First-principles data

ωB97M-V//ωB97X-D3(BJ) gives the reaction CpIn(g) + CH3SH(g) → In(CH3S)(g) + C5H6(g) an Eckart tunneling coefficient of the highest-lying transition state at 100 °C of 2, an Eckart tunneling coefficient of the highest-lying transition state at 200 °C of 1.5, an Eckart tunneling coefficient of the highest-lying transition state at 300 °C of 1.3 and an Eckart tunneling coefficient of the highest-lying transition state at 400 °C of 1.2.